Simulation summary

| Crystal | Space group | Case | Method | Remark | Result | experiment |
|---|---|---|---|---|---|---|
| MgCdSn2P4 | I-4 | (100) surface | the study of adsorption in HSE06 (starting from r2SCAN's structures) | - | HSE06-calculated oxygen adsorption energy ΔE_O -0.18 eV; HSE06-calculated sulfur adsorption energy ΔE_S -0.97 eV; HSE06 adsorption energy of O relative to that of S 0.79 eV | - |
| hexagonal ZnS(11-20) | P63mc | - | r2SCAN+rVV10 | - | VBM depth below vacuum 6.34 eV | ZnS (phase not stated): ionisation energy = 7.5 eV |
| tetragonal Cu2AlBSe4(102) | I-4 | - | r2SCAN+rVV10 | - | E_surf 0.60 J m-2 | - |
| SmCuW2O8 | P-1 | - | r²SCAN | - | formation energy from the elements -2.46 eV atom⁻¹ | - |
| triclinic Nb2Sb4O11 | P-1 | - | r²SCAN | - | cell volume per atom 14.9 Å³ per atom | - |
| spinel ZnGa2O4 | Fd-3m | NSP calculation | r2SCAN+U+rVV10 | - | cell volume per atom 10.2 Å³ per atom | - |
| rhombohedral Rb8Ta6O19 | R-3 | - | r²SCAN | no self-trapped carrier was found | energy gain on self-trapping of an excess electron 0.00 eV | - |
| cubic Rb2TiTeO6 | Fm-3m | - | r²SCAN | - | formation energy from the elements -1.97 eV atom⁻¹ | - |